First-principles data

ScAl (space group No. 221), Sc excess of 0.2 at.%
functional: RPBE + dilute-defect thermodynamics
remark: the same calculation in r2SCAN missed its lab check on diffusion in compounds; a lower path may exist
effective activation energy at 300 °C of diffusion by the Sc interstitial, formation plus migration: 4.32 eV